Computed values

- Ti2Cr (I4/mmm), (101) surface, 8.7 Å film: r2SCAN+rVV10 surface energy per unit area 2.75 J m-2
- magnesium lanthanum nitride (MgLa2N2) (I4/mmm, tetragonal), (110) surface plane, 10.6 Å film: MS0 (remark: doubtful: it includes the strain energy of another functional's geometry) surface energy per unit area 0.66 J m-2
- intermetallic YbPdPb(10-10) slab (P-62m, hexagonal), 13.5 Å film: BEEF-vdW (remark: doubtful: it includes the strain energy of another functional's geometry) surface energy per unit area 0.80 J m-2
- CaPtGa2 (Cmcm), (010) surface, 10.1 Å film: r2SCAN+SOC surface energy per unit area 0.88 J m-2
- Sc6Si2C(111) slab (Fm-3m, cubic), 10.0 Å film: PBEsol surface energy per unit area 1.34 J m-2
- intermetallic CoCu2(11-20) slab (P-6m2, hexagonal), 7.4 Å film: HSEsol (remark: doubtful: it includes the strain energy of another functional's geometry) surface energy per unit area 1.85 J m-2
- intermetallic HfAuIn(110) slab (I4/mmm, tetragonal), 7.2 Å film: PET-OMat-S (machine-learned potential) surface energy per unit area 1.06 J m-2
- lithium tin arsenide (LiSnAs) (R-3m, rhombohedral), (10-11) surface plane, 3.6 Å film: PBEsol surface energy per unit area 0.51 J m-2